Simulation summary

Crystal & Symmetry & System & Theory & Remark & Result \\
\hline
bare Rh(111) & - & etch step HF(g) → F (on 3 Rh) + H (on 3 Rh) (HF breaking its H-F bond), 0.99 nm² cell & RPBE//r2SCAN+rVV10 & not checked against measurements; its electronic state is in doubt; r2SCAN+rVV10's magnetism here may be an artefact & adsorption energy before reaction (negative if bound) 0.08 eV; reaction energy (from the separated reactants to the product) 0.18 eV \\
orthorhombic platinum monogermanide & - & r2SCAN structure, axes b < a < c & LAK + Boltzmann transport with a constant mean free path & the same calculation in r2SCAN missed its lab check; the mean Hall coefficient's sign depends on the scattering that is assumed & ordinary weak-field Hall coefficient at 295 K (negative if electron-like) (field along a) 0.283 ×10⁻¹⁰ m³/C; ordinary weak-field Hall coefficient at 295 K (negative if electron-like) (field along b) -3.47 ×10⁻¹⁰ m³/C; ordinary weak-field Hall coefficient at 295 K (negative if electron-like) (field along c) 0.274 ×10⁻¹⁰ m³/C; ordinary weak-field Hall coefficient at 295 K (negative if electron-like) (averaged over directions) -0.972 ×10⁻¹⁰ m³/C \\
paratellurite (tellurium(IV) oxide) & - & Mo-on-Te substitution & r²SCAN & - & distance from the Mo atom to its nearest neighbour, O (charge -2) 1.92 Å; displacement of the Mo atom from the lattice site (charge -2) 0.23 Å \\
amorphous Ga-Zn-O with Ga:Zn = 1:1 & - & O atom (neighbours Ga at 1.85 Å (which has 4 O), Ga at 1.87 Å (3 O), Zn at 1.95 Å (4 O); 1.81 Å from the defect) at an O vacancy holding one H (charge -1; as H on metal; the missing O was bonded to 2 Ga and 1 Zn; nearest metals Ga at 1.9 Å, Zn at 1.9 Å, Ga at 2.4 Å, Zn at 3.2 Å and Ga at 3.3 Å) & r2SCAN ΔSCF & not checked against measurements; a learned potential made the glass; metals trap two of the electrons, and in HSE06 such forms are almost never as stable as charge +1; without the cell's charged background, about 0.2 eV higher per unit of positive charge & core-level O 1s binding-energy shift (relative to its element's mean in the defect-free film) -0.34 eV \\
non-crystalline In–Ga–Zn oxide with [In]:[Ga]:[Zn] = 1:1:4 & - & Zn atom (bonded to 4 O at 1.93 to 1.99 Å), defect-free, quenched sample 2 & HSE06 on r2SCAN geometries & such values missed their lab check; a learned potential made the glass & quadrupole coupling C_Q of ⁶⁷Zn 10.4 MHz \\
copper (Cu) & No. 225 & pair of substitutional zirconium (replacing copper) and interstitial oxygen atoms, 108-site supercell & RPBE on rescaled r2SCAN geometries & not checked against measurements; only an order of magnitude, with no vibrational entropy & log10 of the equilibrium pairing constant (the pairs' concentration over the product of the lone atoms', all per host atom, in dilute solution at 100 °C) 16.5; log10 of the equilibrium pairing constant (the pairs' concentration over the product of the lone atoms', all per host atom, in dilute solution at 400 °C) 9.5 \\
(La, Ti)-codoped HfO₂ in the antipolar Pbca structure (12.5% and 6.25% cation substitution, respectively, with compensating vacancies at 3.12% of O sites) & - & stress-free, one quasi-random Hf26La4Ti2O62 cell & r2SCAN+rVV10 & - & effective coordination number of O 3.2; mean bond length of O 2.122 Å \\
WF6 adsorbed on a free monolayer of h-BN & - & coverage 0.74 per nm², intact & ωB97M-V//r2SCAN+rVV10 & not checked against measurements & adsorption energy (negative if bound) -0.28 eV \\
Ge(100)-(2×1), with one OH and one H on each dimer, and every OH on the same side of the row & - & band of the O-H stretch of OH bonded to Ge (one mode per cell) at the reacting site after the step O-H* + Hf(NEtMe)4 → O-Hf(NEtMe)3* + HNEtMe, 1.3 nm² cell & rev-vdW-DF2 & not checked against measurements; the product may have lower forms & infrared intensity (per cell, field normal to the surface) 3.7 km/mol \\
Pt_2 on single-layer WS₂ & - & lowest form found, unreacted with the surface & GGA-PBEsol & the same calculation in r2SCAN+rVV10 missed its lab check & binding energy per atom against isolated adatoms (positive if bound) 0.16 eV; energy to detach one atom as an isolated adatom 0.31 eV; energy per atom relative to the bulk metal 2.93 eV \\
aqueous [Zn(C₅H₅N)(H₂O)₅]²⁺ ion & - & octahedral, singlet, ligand bound by 1 ring N; ligand, in any protonation state: pyridine & B3LYP-D4/C-PCM with no outer waters & - & highest harmonic wavenumber 3828 cm-1 \\
Ru(0001)-p(2×2)-O (θ = 1/4, hcp sites) & - & N atom (bonded to H and 2 C) of intact adsorbed imidazole, coverage 0.99 per nm² & PBEsol ΔSCF on r2SCAN+rVV10 geometries & not checked against measurements; the hole is probably overscreened in this small cell & core-level N 1s binding-energy shift (relative to N bonded to H and 2 C in gaseous imidazole, after adding the adsorbate-free surface's work function) -0.24 eV \\
Ga,F-codoped polar orthorhombic Hf₀.₅Zr₀.₅O₂ (Pca2₁) with Ga on 3.12% of cation sites and F on 1.56% of anion sites & - & stress-free, one quasi-random Zr16Hf15GaO63F cell, uniform polarization reversal through the tetragonal structure & DFT-LDA & not checked against measurements & switching barrier 49.0 meV per formula unit; energy of the reversed state relative to the start, with the dopants left in place 11.4 meV per formula unit; spontaneous polarization (half the charge switched along c) 53.5 μC/cm² \\
gaseous BH2(CF3) & - & name: (trifluoromethyl)borane & ωB97M-V//ωB97X-D3(BJ) & not checked against measurements & vertical electron affinity 0.65 eV; adiabatic electron affinity 0.94 eV; anion vertical detachment energy 1.18 eV \\
substitutional As on the N site at the 180° domain wall lying in the (101̄0) plane of wurtzite AlN & - & the zigzag inversion boundary IDB*, charge 0, one defect per 93 Å² of wall, wall moving held flat & HSE06 on r2SCAN+rVV10 geometries & not checked against measurements & barrier for the wall to step through the defect (easier direction) 3.274 eV; barrier for the wall to step through the defect (harder direction) 3.293 eV; highest overall climb for the wall to pass the defect (easier direction) 3.417 eV; highest overall climb for the wall to pass the defect (harder direction) 3.455 eV; barrier for the same area of wall without the defect 3.071 eV \\
adsorbate-free Mo(110) & - & surface Mo atom (bonded to 10 Mo, and to N and Si of the adsorbate; 0.1 Å above the adsorbate-free surface's top heavy atom) beside intact adsorbed SiH3(NiPr2), coverage 0.89 per nm² & r2SCAN+rVV10 & at best metastable, as a reacted form is lower & shortest bond length Mo-Mo 2.70 Å; longest bond length Mo-Mo 3.20 Å; bond length Mo-N (to the adsorbate) 2.43 Å; bond length Mo-Si (to the adsorbate) 2.78 Å \\